DFT results

Crystal  Space group  System  Theory  Remark  Net spin on the atom (in its Voronoi cell) [electrons]
4H-SiC  -  H interstitial neighboring vanadium at the Si position, 4H polytype, charge -2, spin 1, on the quasi-cubic site of Si, about Cs symmetry, nucleus: Si with 4 C at 1.83 to 1.90 Å, 3.16 Å from the atom with the most spin, mean of 3 alike  PBEsol on HSE06 geometries  -  0.013
zinc-blende Si0.5Ge0.5  F-43m  Co at the Si position, an ordered alloy, charge 0, spin 1/2, about C3v symmetry, nucleus: Si with 4 Ge at 2.39 to 2.41 Å, 3.97 Å from the atom with the most spin, mean of 3 alike  PBEsol on HSE06 geometries  another electronic state than HSE06's; may be spin-contaminated  0.025
β-Si3N4  -  Hf at the Si position neighboring Hf at the Si position, charge -1, spin 1/2, about C1 symmetry, nucleus: Si with 4 N at 1.67 to 1.77 Å, 3.07 Å from the atom with the most spin  DD-PBE0 on HSE06 geometries  -  0.009
zinc-blende GaP  -  H interstitial neighboring a vacancy on the Ga sublattice, charge 0, spin 1, about C3v symmetry, nucleus: P with 3 Ga at 2.34 to 2.36 Å, with the most spin, mean of 3 alike  DD-PBE0 on HSE06 geometries  -  0.399
ordered Hf0.5Zr0.5O2  Pc  F at the O position neighboring C at the O position, polar orthorhombic phase, Hf and Zr in alternate (001) planes, charge -2, spin 1/2, on the O site with 1 Hf and 2 Zr at a mean 2.11 Å and the O site with 2 Hf and 2 Zr at a mean 2.19 Å, about C1 symmetry, nucleus: Zr with 6 O at 2.11 to 2.43 Å and 1 F at 2.14 Å, with the most spin  r²SCAN on HSE06 geometries  -  0.381
tetragonal SrTiO3  I4/mcm  Au on Ti's site, charge -2, spin 1/2, about C1 symmetry, nucleus: Ti with 6 O at 1.81 to 2.03 Å, 3.92 Å from the atom with the most spin  PBEsol on HSE06 geometries  this charge is never the stable one; some of the distortion may be the host's own  0.029
low quartz (SiO2)  -  Na interstitial neighboring B at the Si position, charge +1, spin 1/2, about C1 symmetry, nucleus: Si with 4 O at 1.61 to 1.62 Å, 3.82 Å from the atom with the most spin  PBEsol on HSE06 geometries  not fully relaxed  0.001
cubic GaAs  -  Se at the As position neighboring O at the As position, charge +1, spin 1/2, about Cs symmetry, nucleus: Ga with 4 As at 2.44 to 2.46 Å, 4.09 Å from the atom with the most spin, mean of 2 alike  DD-PBE0 on HSE06 geometries  this charge is never the stable one  0.025